Computed values

Task: estimate the HSE06 on r2SCAN+rVV10 geometries result for Hf0.5Zr0.5O2 (Pca2₁) doped with Ti at 6.25% of the cation sublattice (film orientation (001), -1% biaxial strain, single quasi-random Hf15Zr15Ti2O64 supercell, lowest unconstrained path located for switching 32 formula units) (remark: not checked against measurements; the path passes a structure below both polar states).
Answer: polarisation switching barrier 36.9 meV per formula unit

Task: estimate the optB88-vdW//r2SCAN+rVV10 result for the reaction HfCl4 → HfCl3* + Cl* at a full inhibitor layer of butylphosphonic acid (bound by BuPO3H2 → PC4H10O3* + ½ H2; 5.4 per nm²), less one molecule per cell, on clean Cu(111) (lateral cell area: 1.48 nm²) (remark: not checked against measurements; from a constrained structure, not a true saddle; the inhibitors move aside, over an unknown barrier; the reference layer relaxed to a lower form; the top may be a constrained point on the way into the layer).
Answer: transition-state energy referenced to the reactants at infinite separation 0.34 eV and ΔETS = ETS(with inhibitor) − ETS(without inhibitor), best site on each surface 1.05 eV